Simulation summary

With HSE06 on r2SCAN geometries, we obtain for Mn interstitial at the 90° Shockley partial dislocation in Si (Fd3̄m, #227) (Burgers vector 1/6⟨112⟩, line along ⟨110⟩, glide plane (111), core structure: glide set, with the double-period reconstruction, one defect per 15.4 Å of line) (remark: not checked against measurements) a lowest-formation-energy charge state in the dislocation core, E_F at midgap of 1 e, an equilibrium charge state q in the bulk for E_F = E_VBM + E_g/2 of 1 e, a charge transition level ε(+2/+1) at the dislocation core, relative to the bulk VBM of 0.43 eV, an ε(+2/+1) − E_VBM in the bulk of 0.40 eV and an ε(+1/0) − E_VBM in the bulk of 0.99 eV.